First-principles data

4H-SiC (space group P6$_{3}$mc), complex formed by a Ga atom occupying a Si lattice site and an O atom occupying a C lattice site (GaSi–OC), 4H polytype, charge 0, spin 1/2, on the hexagonal site of Si and the quasi-cubic site of C, about C1 symmetry, nucleus: O with 2 Si at 1.76 Å and 1 Ga at 2.15 Å, part of the defect, 2.45 Å from the atom with the most spin by HSE => ¹⁷O Fermi contact term -243 MHz, A$_{dip}$(¹⁷O) (A∥ = A$_{iso}$ + 2A_dip) -7.45 MHz, net unpaired spin inside the atomic Voronoi polyhedron 0.099 electrons, s-orbital spin population in the atom's PAW sphere 0.025 electrons, site-projected net spin of p character (PAW sphere) 0.034 electrons
alpha-Al$_{2}$O$_{3}$, Au atom occupying an Al lattice site (AuAl), charge 0, spin 1, about C3 symmetry, nucleus: O with 3 Al at 1.82 to 1.95 Å and 1 Au at 2.06 Å, 2.06 Å from the atom with the most spin, mean of 3 alike by r2SCAN on HSE06 geometries (remark: in a test radical the isotropic part was over 25% off the all-electron value) => ¹⁷O Fermi contact term -36.7 MHz, A$_{dip}$(¹⁷O) (A∥ = A$_{iso}$ + 2A_dip) -14.5 MHz
alpha-quartz SiO$_{2}$, complex formed by a Mg atom occupying a Si lattice site and a Sn atom occupying a Si lattice site (MgSi–SnSi), charge -1, spin 1/2, about C1 symmetry, nucleus: O with 1 Sn at 1.93 Å and 1 Mg at 2.01 Å, with the most spin by PBEsol on HSE06 geometries (remark: HSE06, which gave the structure, may spread the hole too far) => ¹⁷O Fermi contact term -33.6 MHz, A$_{dip}$(¹⁷O) (A∥ = A$_{iso}$ + 2A_dip) -80.0 MHz, quadrupolar coupling constant χ of oxygen-17 8.88 MHz, net unpaired spin inside the atomic Voronoi polyhedron 0.543 electrons
beta-Ga$_{2}$O$_{3}$ (space group C2/m), Rh atom occupying a Ga lattice site (RhGa), charge +1, spin 1/2, on the Ga site with 6 O at a mean 2.00 Å, about Cs symmetry, nucleus: O with 2 Ga at 1.88 Å and 1 Rh at 1.93 Å, 1.93 Å from the atom with the most spin by PBEsol on HSE06 geometries => ¹⁷O Fermi contact term -11.5 MHz, A$_{dip}$(¹⁷O) (A∥ = A$_{iso}$ + 2A_dip) -27.6 MHz, quadrupolar coupling constant χ of oxygen-17 4.29 MHz, net unpaired spin inside the atomic Voronoi polyhedron 0.173 electrons